Ti8N4O (P-4m2), neutral N interstitial, 26-atom cell by DFT-LDA → density of states within about 0.4 eV of the Fermi level 0.569 states/eV per atom
Ti4AlSiC2 (P-6m2), (11-20) surface, 7.6 Å film by DFT (PBEsol) → work function 3.35 eV
Y5Au4Al (P4/mmm), (101) slab, 7.0 Å thick layer by DFT (PBEsol) → work function 3.53 eV
magnesium titanium trioxide (P-1), (100) slab, 20.1 Å thick layer by r2SCAN meta-GGA → ionization potential 5.81 eV
La3CoGa3Sn2 (P-62m), (10-10) slab, 6.4 Å thick layer by PET-OMat-S (machine-learned potential) → surface energy 0.62 J/m2
Ge7Si3C4 (Cm), neutral Ge self-interstitial (Ge_{i}), 42-atom simulation cell by DFT (PBEsol) → density of states within about 0.4 eV of the Fermi level 0.179 states/eV per atom
Ca2Pt2In (C2/c), (100) surface, 19.3 Å film by optB88-vdW → density of states within about 0.2 eV of the Fermi level 0.443 states/eV per atom
Bi6TeO12 (R-3), substitutional S on the O site (S_{O}) (next to 1 Te), site fraction 1/24 by SevenNet-l3i5 (machine-learned potential) → substitution energy 2.37 eV
silicon(IV) oxide (P21), substitutional Pd on the Si site (Pd_{Si}) (site 2 of 2), site fraction 1/16 by SCAN+rVV10 → net spin moment of the cell 2 μB, largest spin moment on one atom 0.874 μB
Y2Pt4CuGe3 (P-4m2), neutral Pt self-interstitial (Pt_{i}), pure-element reservoirs, 30-atom supercell by HSE06 hybrid DFT (remark: doubtful: it includes the strain energy of another functional's geometry) → formation energy 0.51 eV
Y2MnSe4 (Fd-3m) by PBEsol+DMFT → largest lasting moment of a d shell in the paramagnet 4.781 μB, largest instantaneous moment of a d shell 4.804 μB
Mg2HgZn2Se5 (I-4m2), (100) slab, 4.1 Å thick layer by DFT (PBEsol) → electron affinity 3.78 eV
MgCdSTe (I212121), substitutional As on the S site (As_{S}), site fraction 1/8 by DFT (PBEsol) → substitution energy 2.50 eV
Zr12AlIn5N6 (P-62m) by SCAN+rVV10 (remark: doubtful: it includes the strain energy of another functional's geometry) → energy of mixing from Zr2InN and Zr2AlN in the P63/mmc structure 1.447 meV/atom
modified-fluorite ruthenia, substitutional Au on the Ru site (Au_{Ru}), site fraction 1/16 by DFT (PBEsol) → density of states within about 0.4 eV of the Fermi level 0.500 states/eV per atom
Cs2Br2ClF3 (P3m1) by r2SCAN meta-GGA → formation energy -1.77 eV/atom